First-principles data

monoclinic LaScGe<sub>2</sub>O<sub>7</sub> (space group C2, #5); r2SCAN; average on-site IFC (La) 211 N/m; average on-site IFC (Sc) 243 N/m; average on-site IFC (Ge) 572 N/m; average on-site IFC (O) 244 N/m
tetragonal Ga<sub>2</sub>SeS<sub>2</sub> (space group I4<sub>1</sub>md, #109), temperature: 600 K; r2SCAN+rVV10; frequency ω at which the normalized cumulative κ<sub>L</sub> reaches 50% 29 1/cm; frequency ω at which the normalized cumulative κ<sub>L</sub> reaches 90% 160 1/cm
orthorhombic NdPS (space group Pnma, #62), temperature: 600 K; r2SCAN; lattice thermal conductivity κ<sub>L</sub> in the a direction 3.0 W/(m·K); b-axis lattice thermal conductivity 4.0 W/(m·K); c-axis phonon thermal conductivity k<sub>ph</sub> 1.7 W/(m·K)
orthorhombic Mg<sub>2</sub>ZnO<sub>3</sub> (space group Cmc2<sub>1</sub>, #36), p-type carriers; r2SCAN + spin-orbit coupling; Seebeck coefficient at 900 K and a carrier concentration of 1e+18 cm⁻³ 893 μV K⁻¹; Seebeck coefficient at 900 K and a carrier concentration of 1e+19 cm⁻³ 695 μV K⁻¹; Seebeck coefficient at 900 K and a carrier concentration of 1e+20 cm⁻³ 497 μV K⁻¹; Seebeck coefficient at 900 K and a carrier concentration of 1e+21 cm⁻³ 302 μV K⁻¹